Computed values

Al$_2$B$_3$N$_5$ (Cm), neutral aluminum monovacancy (site 2 of 2), calculated in a cell of 30 atoms; DFT-PBEsol; net magnetic moment of the simulation cell (spin only) 1.067 μ_B; maximum atom-resolved spin moment 0.325 μ_B
Bi$_2$TiWO$_8$ (C2), nitrogen-for-oxygen substitution (site 4 of 4), doped with 12.5% nitrogen; DFT-PBEsol; net magnetic moment of the simulation cell (spin only) 1 μ_B; maximum atom-resolved spin moment 0.271 μ_B
ordered Sn$_{0.5}$Si$_{0.5}$O$_2$ (P-42$_1$m), neutral silicon monovacancy, calculated in a cell of 24 atoms; DFT-PBE; net magnetic moment of the simulation cell (spin only) 3.969 μ_B; maximum atom-resolved spin moment 0.515 μ_B
In$_2$Al$_2$As$_3$Sb (R3m), silicon-for-antimony substitution, 1-in-4 replacement; DFT-PBEsol (remark: doubtful: the moment doesn't fit the electron count, so bands are partly filled on this k-mesh); net magnetic moment of the simulation cell (spin only) 0.558 μ_B; maximum atom-resolved spin moment 0.051 μ_B
HfSn3S2Se6 (P3m1), I substituting for Se (site 3 of 6), 1 in 18; PBE+D3(BJ) (remark: doubtful); net magnetic moment of the simulation cell (spin only) 0.458 μ_B; maximum atom-resolved spin moment 0.078 μ_B
GeSi$_2$O$_6$ (C2), neutral silicon monovacancy, calculated in a cell of 36 atoms; DFT (r2SCAN); net magnetic moment of the simulation cell (spin only) 4 μ_B; maximum atom-resolved spin moment 0.857 μ_B
B6As (R-3m), Te substituting for As, 1 in 4; DFT (r2SCAN) (remark: doubtful); net magnetic moment of the simulation cell (spin only) 0.344 μ_B; maximum atom-resolved spin moment 0.081 μ_B
ordered In$_{0.75}$Ga$_{0.25}$N (Pm), silicon-for-nitrogen substitution (site 4 of 4), doped with 6.25% silicon; DFT (LDA) (remark: doubtful: the moment doesn't fit the electron count, so bands are partly filled on this k-mesh); net magnetic moment of the simulation cell (spin only) 0.710 μ_B; maximum atom-resolved spin moment 0.108 μ_B